Computed values

We ran HSE06 on S_O in α-aluminum(III) oxide (space group R-3c) (charge +1, spin 1/2, about C2 symmetry, nucleus: O with 4 Al at 1.84 to 2.06 Å, 2.74 Å from the atom with the most spin, mean of 2 alike) (remark: this charge is never the stable one) and found that its principal ¹⁷O hyperfine value (smallest in size) is -0.82 MHz, its principal ¹⁷O hyperfine value (middle in size) is -1.00 MHz, its principal ¹⁷O hyperfine value (largest in size) is -7.91 MHz and its core-polarization part of the isotropic ¹⁷O hyperfine coupling is 1.55 MHz.

When the F_O-C_O associate in polar orthorhombic hafnium(IV) oxide (space group Pca21) (charge 0, spin 1/2, on the O site with 3 Hf at a mean 2.10 Å and the O site with 4 Hf at a mean 2.18 Å, about C1 symmetry, nucleus: O with 4 Hf at 2.14 to 2.25 Å, 2.53 Å from the atom with the most spin) is calculated with HSE06 (remark: this charge is never the stable one; the electron may be partly the host's own), the principal ¹⁷O hyperfine value (smallest in size) is -19.5 MHz, the principal ¹⁷O hyperfine value (middle in size) is -19.6 MHz, the principal ¹⁷O hyperfine value (largest in size) is -48.9 MHz and the core-polarization part of the isotropic ¹⁷O hyperfine coupling is 7.59 MHz.